Computed values

At the TPSS level, rhombohedral CoMnS2 (R-3m) (+2% uniaxial strain along [0001], other dimensions held) shows a net spin moment of 1.42 μB per atom.